With GGA-PBE, we obtain for the Ta2VC3 (10-10) surface [P-3m1] (10.8 Å film) a γ_surf of 3.2 J/m^2.
With WC, we obtain for Nb2InC MAX phase [P63/mmc] a D(E) averaged from about 0.4 eV below to about 0.4 eV above E_F of 0.452 states/eV per atom.
Calculations on beta-Ge3N4 with GGA-PBE (remark: doubtful: it includes the strain energy of another functional's geometry) yield an E_f of 0.0 eV per atom. In experiments on Ge3N4 (phase not stated), the formation enthalpy is -15.7 kcal/mol (298 K).
With GGA-PBEsol, we obtain for a film, in (111) orientation, of NiSi2 (about 12 Å thick, with Ti for the outermost Si) an E_vac − E_F of 3.4 eV.